Computed values

Compound	Symmetry	Case	Method	Remark	Result
alpha-cristobalite SiO2 (101) surface carrying 4.9 × 10¹⁴ single silanols/cm²	-	band of the rock of CH2 bonded to two C (the higher in wavenumber of 2 such; one mode per cell) at the reacting site after the step Ru(chd)(CO)3 → Ru(chd)(CO)2* + CO (chd = 1,3-cyclohexadiene), 1.6 nm² surface cell	r2SCAN+rVV10	such values missed their lab check in r2SCAN+rVV10; the product may have lower forms	vibrational frequency in the harmonic approximation 1043 cm^-1
α-Al2O3	R-3c	Hf on Al's site next to Zn on Al's site, charge -1, spin 1/2, about C1 symmetry, nucleus: Al with 6 O at 1.78 to 2.01 Å, 3.63 Å from the atom with the most spin	DD-PBE0 on HSE06 geometries	-	²⁷Al C_Q -6.83 MHz; net unpaired spin inside the atomic Voronoi polyhedron 0.005 electrons
MoCl5(ads) on CO-precovered Mo(110) with a CO areal density of 10.7 × 10^14 cm⁻²	-	supercell area of 1.12 nm²	rev-vdW-DF2	this method missed its lab check on clean surfaces; an adsorbed state may be short-lived; only a state on top of the layer, and a chemisorbed one may have been missed; it may split as it lands	surface binding energy of the adsorbate, E_b (negative if bound) -0.39 eV
amorphous HfO2 surface with F at an areal density of 6.7 atoms/nm²	-	Cl atom (bonded to Si, and to Hf of the surface) of intact adsorbed SiMe3Cl, at a coverage of 0.84/nm²	r2SCAN+rVV10	one small patch, and a learned potential made the glass; the surface is metastable, as it has a lower form	bond length d(Cl-Si) 2.14 Å; adsorbate–surface Cl–Hf bond length 2.87 Å; perpendicular height above the outermost heavy atom of the adsorbate-free substrate -1.1 Å
diamond cubic elemental silicon	-	iron in an interstitial position next to a substitutional germanium impurity (Fe_i–Ge_Si), net spin moment: 3 μB for charge +1, 2 μB for charge 0	DFT (r2SCAN)	the pair isn't bound at some charges; such barriers missed their lab check, and real ones can be far lower	Marcus-theory energy barrier to electron capture, initial charge +1 0.86 eV; Marcus barrier for hole capture in charge state 0 0.03 eV
defect complex of an oxygen vacancy and an added hydrogen atom near the a-SiO2/a-InGaZnO4 heterointerface	-	a-SiO2 side of interface 2, d = 1.5 Å	TASK	one site in one model; the passivant doesn't stay bonded at the defect; includes a wider rearrangement of the stack; an unsure charge correction; the same calculation in HSE06 missed its lab check	+3/+1 trap level above the valence band edge of amorphous InGaZnO4 2.43 eV
amorphous In-Ga-Zn-O (In:Ga:Zn = 1:4:1)	-	O atom (bonded to 2 Ga and 2 Zn; 3.76 Å from the defect) at interstitial H (charge +1; as a hydroxyl; nearest metals Zn at 2.5 Å, Ga at 2.5 Å, Ga at 2.6 Å, Zn at 2.6 Å and Ga at 2.7 Å)	DFT (r2SCAN)	such values missed their lab check; a learned potential made the glass	¹⁷O quadrupolar coupling constant C_Q -2.03 MHz; η (EFG) 0.43
the reaction SiH3N(CH3)2* → SiH2N(CH3)2* + H* on Si-terminated tetragonal MoSi2(112) precovered with 14.5 F per nm²	-	1.24 nm² cell	r2SCAN+rVV10//rev-vdW-DF2	the same calculation in rev-vdW-DF2 missed its lab check on clean surfaces' barriers; the surface itself rearranges; the layer has a lower arrangement that the search missed; the barrier may be too high, as the path starts above the reactants' lowest state; the layer rearranges into a higher form than its reference, and a lower one may exist; may include a further rebuilding of the surface	activation energy from the adsorbed reactant 1.17 eV
zirconium boride	P6/mmm	V_B–F complex, F coordination: 3 Zr + 4 B, vacancy E_f included, F ref.: HF with H2 evolved, B ref.: pure element	DFT (r2SCAN)	not checked against measurements	solution energy E_sol excluding zero-point energy 5.33 eV; E_sol (with ZPE) 5.30 eV
single germanium atom on the (110) face of rhodium	-	-	DFT (PBEsol)	-	nearest Rh neighbor distance at the minimum-energy binding site 2.44 Å; vertical distance above the outermost atom of the clean surface, at the minimum-energy site 1.16 Å; Bader charge q in the most favorable site 0.30 e; abs(m_s) of the adatom from Hirshfeld partitioning, lowest-energy adsorption site 0.00 Bohr magnetons
Tl-substituted 4H-SiC (P63mc, dopant concentration 7.6×10²⁰ cm⁻³, 1.56% of Si positions)	-	charge-neutral periodic doping, hexagonal site bonded to 4 carbon atoms, cell fixed to the undoped r2SCAN lattice, dopant site symmetry 3m, no spin-orbit interaction	LAK on r2SCAN geometries	not checked against measurements; another form is close in energy, and other methods may prefer it	dopant-induced CB edge shift (host-core reference) 0.058 eV; Bloch spectral weight of the CB edge 97 %; Tl contribution to the conduction band minimum 0.8 %; minority-spin CBM minus majority-spin CBM 0.004 eV
dissociation of adsorbed SiH2I2 into adsorbed SiH2I and I on the Co-covered, Si-terminated CoSi2(111) surface (5.4 Co nm⁻²)	-	supercell area of 1.12 nm²	r2SCAN+rVV10//rev-vdW-DF2	the same calculation in rev-vdW-DF2 missed its lab check on clean surfaces' barriers; may include the slab's own magnetism; an adsorbed state may be short-lived; it may split as it lands; the saddle has no imaginary mode on a rigid slab; the barrier may be too low, as DFT didn't follow the whole path; an earlier saddle may be higher	activation energy from the adsorbed reactant 0.42 eV
tantalum(III) nitride	P-6m2	vacancy-assisted beryllium migration, substitutional on the Ta site, paired with a Ta vacancy, chemical potentials limited by the elemental phases or spontaneous vacancy formation, competing compounds neglected	RPBE on r2SCAN geometries	the same calculation in r2SCAN missed its lab check; a structure wasn't relaxed in its final electronic state; diffusion in real samples may be far faster	activation energy for diffusion including vacancy formation in the tantalum-rich limit 4.42 eV; activation energy for diffusion including vacancy formation in the nitrogen-rich limit 2.53 eV
Me-amd adsorbed on Si-terminated NiSi2(111) precovered with 15.6 Ni per nm²	-	1.15 nm² cell, Me-amd: N,N'-dimethylacetamidinate	rev-vdW-DF2	-	minimum adsorbate–surface N–Ni distance 1.91 Å; minimum adsorbate–surface N–Si distance 1.85 Å; length of the longest C-N bond within the adsorbed species 1.47 Å; d(C–C) in the adsorbate 1.50 Å
Si_2Ge≡Ge• dangling bond with added Cl, near the SiO2/relaxed Si0.5Ge0.5(001) interface	-	d_int = 0.5 Å (in Si0.5Ge0.5, from interface #2)	hybrid DFT (HSE06)	one site in one model; the site was built around H, so may be tight; a lower structure may be missing; not checked against measurements	energy change upon passivation, with atoms supplied by or released as Cl2 molecules and the Fermi energy at the center of the Si0.5Ge0.5 bandgap (negative when exothermic) -1.62 eV; ΔE_r of passivation by HCl releasing 1/2 H2 (ΔE_r < 0 exothermic), E_F = midgap of Si0.5Ge0.5 -0.64 eV
α-Ga2O3 (R-3c) with Ta at 6.25% of the Ga positions and a dopant density of 2.6 × 10²¹ /cm³	-	neutral dopants arranged periodically, fixed undoped r2SCAN cell, without spin-orbit interaction	HSE06 on r2SCAN geometries	not checked against measurements; dopant states pin the Fermi level, so the carrier count is an estimate	band centre of the lowest spin-majority Ta d band within the conduction band, measured from the valence band maximum 5.25 eV; bottom edge of the lowest Ta d level (majority spin) in the CB relative to the VBM 5.19 eV; top of the lowest Ta d level in the majority-spin channel of the conduction band above the valence band maximum 5.33 eV; occupied fraction of the lowest Ta d-derived majority-spin level inside the conduction band 96 %; Ta site-projected fraction of the lowest majority-channel Ta d-like CB state 77 %